Calculated properties

compound; symmetry; case; theory; remark; computed electronic band gap [eV]
Sn2Ge3Si3; Cmm2; -; HSE06; doubtful; 0.28
Rb2SeCl4IBr; I4mm; +2.4% biaxial strain in the (110) plane, other dimensions held; r2SCAN+D3(BJ)-ATM; -; 2.07